| Crystal | Space group | Functional | N(E$_{F}$) [per eV per atom] |
|---|---|---|---|
| Mg$_{3}$IrPd$_{2}$Sn$_{3}$ | P$\bar{6}$2m | r²SCAN | 0.31 |
| Ta$_{4}$VGe$_{3}$ | I4/mcm | r²SCAN | 0.35 |